First-principles data

ωB97X-D3(BJ) run on TS for gas-phase activation of CH₄ by Pt(PF₃)₃ via oxidative addition to form PtH(CH₃)(PF₃)₃, singlet path finished: bond-breaking C···H distance = 1.71 angstrom, Mayer bond order (MBO) of the C–H bond being broken = 0.34, bond-forming Pt···C distance = 2.24 angstrom, MBO(Pt···C) for the bond being formed = 0.58, bond-forming Pt···H distance = 1.60 angstrom, MBO(Pt···H) for the bond being formed = 0.59
PBE0-D3(BJ)//ωB97X-D3(BJ) run on the reactant complex of the gas-phase ligand exchange RhCl(CO)2 + SiF4 → RhF(CO)2 + SiClF3, singlet (remark: not checked against measurements) finished: ΔH(298 K) relative to separated reactants = -31.7 kJ mol⁻¹